compound & symmetry & case & method & remark & A_iso(³¹P) [MHz] & b(³¹P) (A∥ = a + 2b) [MHz] \\
\hline
zincblende GaP & - & complex formed by a Si substitutional on Ga and a Ga vacancy, charge +1, spin 3/2, about Cs symmetry, nucleus: P with 3 Ga at 2.35 to 2.36 Å, with the most spin & r2SCAN on HSE06 geometries & the ground state is unsure; the isotropic part lacks core polarization & 134 & 68.6 \\
zinc-blende InP & F-43m & N on P's site next to interstitial H, charge 0, spin 1/2, about C3v symmetry, nucleus: P with 4 In at 2.55 to 2.56 Å, 6.34 Å from the atom with the most spin, mean of 3 alike & HSE & the isotropic part lacks core polarization & 49.6 & 4.95 \\